PbSiGe6 (Amm2), uniaxial [010] strain of -1.6%
functional: GFN1-xTB (tight binding)
strain energy: 1.687 meV per atom
σ (uniaxial, tension positive): -1.242 GPa

SnSi2 (P3m1), (0001) in-plane biaxial strain of -3.6%
functional: DFT-PBE
remark: doubtful
strain energy: 29.35 meV per atom

MgCd3S4 (R3m), uniaxial [0001] strain of +0.8%
functional: MACE-MPA-0 (machine-learned potential)
strain energy: 0.324 meV per atom
σ (uniaxial, tension positive): 0.518 GPa

FeCoPt2B4 (Pm), (100) plane strained biaxially by +1.6%, remaining dimensions unchanged
functional: DFT (LDA)
strain energy: 7.816 meV per atom
mean in-plane stress (negative in compression): 8.200 GPa

GaVO4 (Pmc21), -1% biaxial strain in the (001) plane
functional: PET-MAD-S 1.6 (machine-learned potential)
strain energy: 1.832 meV per atom
mean in-plane stress (negative in compression): -2.728 GPa

TiMoH (Cm), (100) in-plane biaxial strain of -1.6%
functional: MACE-MPA-0 (machine-learned potential)
strain energy: 5.862 meV per atom
mean in-plane stress (negative in compression): -5.029 GPa

NbAs (I41md), (110) in-plane biaxial strain of -2%
functional: SCAN
strain energy: 17.32 meV per atom
mean in-plane stress (negative in compression): -8.697 GPa

WMoSe4 (Pmma), (001) in-plane biaxial strain of +0.5%
functional: r2SCAN+D3(BJ)
strain energy: 0.401 meV per atom
mean in-plane stress (negative in compression): 0.614 GPa

In2GaAlN4 (Pc), (001) plane strained biaxially by +1.6%, remaining dimensions unchanged
functional: GFN1-xTB (tight binding)
strain energy: 4.739 meV per atom
mean in-plane stress (negative in compression): 3.109 GPa

W3S4Se2, ultrathin sheet, uniaxial strain of +3% parallel to the shortest primitive vector
functional: GFN1-xTB (tight binding)
strain energy: 8.577 meV per atom
uniaxial stress (tension positive): 2.913 N/m

AlW3Mo4 (P2), shear strain of +3.6% between the [010] and [100] directions
functional: EAM (force field)
strain energy: 6.555 meV per atom
σ_shear: 3.618 GPa

SrCaRu2O6 (I-42m), (100) in-plane biaxial strain of +1.5%
functional: MACE-MPA-0 (machine-learned potential)
strain energy: 3.411 meV per atom
mean in-plane stress (negative in compression): 2.979 GPa

In5GaN6 (P3m1), uniaxial [11-20] strain of -3%
functional: PET-OMat-S (machine-learned potential)
strain energy: 7.084 meV per atom
σ (uniaxial, tension positive): -4.975 GPa

willemite-II Si3N4, (001) in-plane biaxial strain of +1%
functional: DFT-PBE
strain energy: 2.160 meV per atom
mean in-plane stress (negative in compression): 3.669 GPa

Mn3Co3Sn2 (P-4m2), (001) in-plane biaxial strain of -0.8%
functional: MACE-MPA-0 (machine-learned potential)
strain energy: 0.992 meV per atom
mean in-plane stress (negative in compression): -1.442 GPa

CdZnSeTe (R3m), (10-10) in-plane biaxial strain of +2.4%
functional: DFT (LDA)
strain energy: 8.115 meV per atom
mean in-plane stress (negative in compression): 1.984 GPa

TaPt3 (Pmmn), (001) plane strained biaxially by -3%, remaining dimensions unchanged
functional: PET-OMat-S (machine-learned potential)
strain energy: 58.16 meV per atom
mean in-plane stress (negative in compression): -21.52 GPa

RbNiCl3 (P63/mmc), -3% biaxial strain in the (0001) plane, other dimensions held
functional: PET-OMat-S (machine-learned potential)
strain energy: 6.560 meV per atom
mean in-plane stress (negative in compression): -1.515 GPa

Cd6Se5Te (Cm), (010) plane strained biaxially by +2.25%, remaining dimensions unchanged
functional: DFT-PBEsol
strain energy: 8.768 meV per atom
mean in-plane stress (negative in compression): 2.272 GPa

Sc3InN4 (R-3m), -4.5% uniaxial strain along [0001]
functional: DFT-PBEsol
strain energy: 26.36 meV per atom
σ (uniaxial, tension positive): -15.74 GPa

W3MoO12 (I4mm), (001) in-plane biaxial strain of -0.5%
functional: DFT-PBEsol
strain energy: 1.101 meV per atom
mean in-plane stress (negative in compression): -2.244 GPa

MoSTe (R3m), +3.6% biaxial strain in the (0001) plane, other dimensions held
functional: PBE+D3(BJ)
strain energy: 32.81 meV per atom
mean in-plane stress (negative in compression): 6.900 GPa

In4PSb3 (Cm), (010) in-plane biaxial strain of +1.6%
functional: PET-OMAD-S+D3(BJ) (machine-learned potential)
strain energy: 4.268 meV per atom
mean in-plane stress (negative in compression): 1.385 GPa

Pb2NbTiO6 (P4/mmm), (110) in-plane biaxial strain of +2.4%
functional: DFT (LDA)
remark: doubtful
strain energy: 11.87 meV per atom